We ran RPBE on a sheet of CdF2 (+1.6% uniaxial strain along a shortest lattice vector) and found that its mean electron effective mass is 0.58 electron masses.

When Zn₄HfSnO₈ (P2/m, no. 10) (on the lattice of Cd4HfSnO8) is calculated with SCAN, the mean electron effective mass is 0.23 electron masses.

When GaAlAs2 (P3m1) is calculated with r2SCAN+D3(BJ), the mean electron effective mass is 0.08 electron masses.

When SnSi₃C₄ (Amm2, no. 38) (-1.6% uniaxial strain along [100]) is calculated with DFT (r2SCAN), the mean electron effective mass is 0.29 electron masses.

We ran TPSS on Pb₂HfTiO₆ (Pmm2, no. 25) (remark: doubtful) and found that its mean electron effective mass is 1.14 electron masses.

We ran GFN1-xTB (tight binding) on TiSi₄C₅ (R3m, no. 160) (+2% biaxial strain in the (0001) plane) and found that its mean electron effective mass is 1.66 electron masses.

We ran DFT (PBE) on In₃Al₂GaP₃As₃ (Cm, no. 8) (-3% uniaxial strain along [001], other dimensions held) and found that its mean electron effective mass is 0.07 electron masses.

We ran DFT (PBE) on Ga₅AlP₆ (Cm, no. 8) (-2% biaxial strain in the (001) plane) (remark: doubtful) and found that its mean electron effective mass is 0.35 electron masses.